First-principles data

- Ag4CuLa8Mg2Zn (P2/m): SG4 density of states within about 0.4 eV of the Fermi energy 1.076 states/eV per atom
- Al3Ca2MgZn4 (P-4m2): rev-vdW-DF2 density of states within about 0.4 eV of the Fermi energy 0.427 states/eV per atom
- CuPtTe4 (P2/m), Co-for-Cu substitution, substituted fraction x = 1/8: r²SCAN density of states within about 0.4 eV of the Fermi energy 0.469 states/eV per atom
- NiAs-type CuSn, Mo-for-Sn substitution, substituted fraction x = 1/16: GGA-PBEsol density of states within about 0.4 eV of the Fermi energy 0.412 states/eV per atom, spin polarization near the Fermi level -0.30 %, cell spin magnetic moment 1.576 μB, maximum site-projected spin moment 1.127 μB
- Ca2InIr2Sn3 (Cm), neutral interstitial Sn, supercell size: 32 atoms: GGA-PBEsol density of states within about 0.4 eV of the Fermi energy 0.361 states/eV per atom
- Co3Ru3Ta2 (P4mm), neutral Ru-on-Co antisite (next to 4 Co, 4 Ru and 4 Ta), supercell size: 32 atoms: GGA-PBEsol density of states within about 0.4 eV of the Fermi energy 1.087 states/eV per atom
- Au8Cu (I4/mmm), neutral Cu-on-Au antisite (next to 10 Au and 2 Cu), 27-atom cell: r²SCAN density of states within about 0.4 eV of the Fermi energy 0.271 states/eV per atom
- Pt2Rh (I4/mmm): rev-vdW-DF2 density of states within about 0.4 eV of the Fermi energy 1.619 states/eV per atom
- Y6GaBi2 (P31m), La substituting for Y (11-fold site), 1 in 18: TM density of states within about 0.4 eV of the Fermi energy 1.312 states/eV per atom
- RuSb(010) surface (Pnma), thickness t = 7.6 Å: r²SCAN density of states within about 0.4 eV of the Fermi energy 0.993 states/eV per atom
- Au2Nb (P6/mmm), Re-for-Au substitution, 8.33% Re doping: GGA-PBEsol density of states within about 0.4 eV of the Fermi energy 0.542 states/eV per atom
- GaPtRh2Sc4 (R-3m), Al-for-Ga substitution, substituted fraction x = 1/4: GGA-PBEsol density of states within about 0.4 eV of the Fermi energy 0.580 states/eV per atom
- BaCuO2 (P3_121), neutral Cu vacancy, supercell size: 36 atoms: r2SCAN+D3(BJ)-ATM density of states within about 0.4 eV of the Fermi energy 0.472 states/eV per atom
- Ge6Hf5Mo5 (P321): vdW-DF density of states within about 0.4 eV of the Fermi energy 0.678 states/eV per atom
- Ni3Au2CuSn6 (P-31m), neutral Au interstitial, 36-atom cell: r2SCAN+rVV10 density of states within about 0.4 eV of the Fermi energy 0.388 states/eV per atom
- MgScNb2N4 (P2/m): r2SCAN-L density of states within about 0.4 eV of the Fermi energy 0.362 states/eV per atom
- 6R-TaS2 (R3m): r2SCAN+rVV10 density of states within about 0.4 eV of the Fermi energy 0.503 states/eV per atom
- AlAs2Ti6 (P31m): HSE density of states within about 0.4 eV of the Fermi energy 0.342 states/eV per atom
- ordered HfS1.25Se0.5Te0.25 (Cm), neutral S vacancy (site 2 of 5), supercell size: 24 atoms: r2SCAN+D3(BJ) density of states within about 0.4 eV of the Fermi energy 0.286 states/eV per atom
- Pd2Pt5Sc (I4/mmm), neutral Sc vacancy, supercell size: 32 atoms: r²SCAN density of states within about 0.4 eV of the Fermi energy 0.938 states/eV per atom
- Ti2Au (I4/mmm): r²SCAN density of states within about 0.4 eV of the Fermi energy 0.710 states/eV per atom
- ordered AlAs0.5Sb0.5 (Cm): TM density of states within about 0.4 eV of the Fermi energy 0.312 states/eV per atom
- GaNi2V (P6_3/mmc), neutral N at an interstitial site, supercell size: 32 atoms: GGA-PBEsol density of states within about 0.4 eV of the Fermi energy 0.723 states/eV per atom
- Ca3Ni4Si4 (I-43m): HSE density of states within about 0.4 eV of the Fermi energy 0.420 states/eV per atom